Calculated properties

Within r²SCAN, Chevrel-phase PbMo6S8(11-20) surface is found to have a work function φ of 5.31 eV.

Ga4As3P [P-43m] was studied in Boltzmann equation in r2SCAN+rVV10, where its Wigner coherence term as a fraction of the total lattice thermal conductivity at 300 K (r2SCAN, Boltzmann transport) equals 1.00 %, its ratio of maximum to minimum directional lattice thermal conductivity at 300 K from the Boltzmann transport equation with the r2SCAN functional equals 1.00, its 300 K lattice thermal conductivity (LTC) in the lowest-κ direction from r2SCAN Boltzmann transport calculations equals 39.43 W/(m·K), its mean ratio of phonon line width to phonon frequency at 300 K (DFT-BTE, r2SCAN) equals 0.60 % and its direction-averaged lattice thermal conductivity κ_L at 300 K from dispersion-corrected r2SCAN equals 39.43 W/(m·K).

C15 ScAl2 [Fd-3m] was studied in r²SCAN, where its density equals 3.05 g/cc, its energy above the lowest-energy combination of other phases equals -50 meV/atom, its cohesive energy of the solid equals 4.27 eV per atom and its electronic density of states at the Fermi level N(E_F) equals 0.57 per eV per atom. In the lab, it shows a density of 3.017 g/cm³ (X-ray density).

Within r2SCAN+rVV10, HoIr3Ge7(02-21) surface [R-3c] is found to have a surface energy σ of 1.59 J m⁻².